rev-vdW-DF2 on r2SCAN+rVV10 geometries gives one N2 molecule on free-standing graphene with a divacancy whose 4 rim atoms are replaced by O (remark: r2SCAN+rVV10 missed its lab check on the few such cases measured; partly strain, at r2SCAN+rVV10's lattice constant) an energy relative to the free gas (at the transition state for passing through) of 4.49 eV and a barrier to pass through the sheet from its physisorption well of 4.63 eV. RPBE-D3(0) on r2SCAN+rVV10 geometries predicts that one CH4 molecule on free-standing monolayer h-BN with a triangular nine-atom hole (six B and three N) whose 9 rim atoms each carry one H (remark: r2SCAN+rVV10 missed its lab check on the few such cases measured; partly strain, at r2SCAN+rVV10's lattice constant) has an energy relative to the free gas (at the transition state for passing through) of 0.003 eV and a barrier to pass through the sheet from its physisorption well of 0.219 eV. r2SCAN+rVV10 predicts that a defect-free freestanding 1H-MoS₂ monolayer with one Ar atom on it (remark: r2SCAN+rVV10 missed its lab check on the few such cases measured) has an energy relative to the free gas (at the transition state for passing through) of 13.35 eV, an adsorption energy (in its physisorption well, negative if bound) of -0.092 eV and a barrier to pass through the sheet from its physisorption well of 13.44 eV. RPBE-D3(0) on r2SCAN+rVV10 geometries predicts that one H2 molecule on free-standing monolayer 1H-MoS2 with one S vacancy in the upper face (remark: r2SCAN+rVV10 missed its lab check on the few such cases measured; one such state, which may not be the lowest) has an energy relative to the free gas (dissociated and chemisorbed) of -0.165 eV.